Q: What does r2SCAN give for Dy2S3 (space group Pnma)?
A: The electron effective mass along the b axis is 0.37 m₀, the electron effective mass along c is 0.48 m₀ and the electron effective mass along a is 0.57 m₀.

Q: What does r2SCAN give for Ti2FeNiBi2 (space group I-42d)?
A: The electron mass m* in the basal (ab) plane is 1.5 m₀ and the electron effective mass along c is 2.1 m₀.

Q: What does r2SCAN give for alpha-RbN3 (space group I4/mcm)?
A: The electron mass m* in the basal (ab) plane is 0.87 m₀ and the electron effective mass along c is 3.3 m₀.

Task: estimate the r2SCAN result for MgHgZn2S4 (space group I-42m).
Answer: electron mass m* in the basal (ab) plane 0.22 m₀ and electron effective mass along c 0.23 m₀

Task: estimate the r2SCAN+rVV10 result for Rb4GaBr7 (space group C2).
Answer: electron effective mass at 4° from the a axis 0.83 m₀, electron effective mass at 4° from c* 1.7 m₀ and electron effective mass along the b axis 1.8 m₀

Task: estimate the r2SCAN+rVV10 result for RbCuMnTe2 (space group I-4m2).
Answer: electron mass m* in the basal (ab) plane 0.75 m₀ and electron effective mass along c 10 m₀

Q: What does r2SCAN give for BiSc3(BO3)4 (space group R32)?
A: The electron mass m* in the basal (ab) plane is 2.1 m₀ and the electron effective mass along c is 1.4 m₀.

Q: What does r2SCAN+rVV10 give for Cs8H5F3 (space group R-3m)?
A: The electron mass m* in the basal (ab) plane is 0.67 m₀ and the electron effective mass along c is 0.72 m₀.

Q: What does r2SCAN give for Tl2P2S6 (space group Immm)?
A: The electron effective mass along c is 0.76 m₀, the electron effective mass along a is 0.79 m₀ and the electron effective mass along the b axis is 4.5 m₀.

Task: estimate the r2SCAN result for NaLaTiO4 (space group P4/nmm).
Answer: electron mass m* in the basal (ab) plane 0.62 m₀

Task: estimate the r2SCAN+U+rVV10 result for FeZrCl6 (space group C2/c).
Answer: electron effective mass along a 6.4 m₀ and electron effective mass along the b axis 8.6 m₀

Task: estimate the r2SCAN+rVV10 result for LiSr2CeSe4 (space group P2/m).
Answer: electron effective mass along [101] 0.38 m₀, electron effective mass along the b axis 0.44 m₀ and electron effective mass along [10−1] 3.2 m₀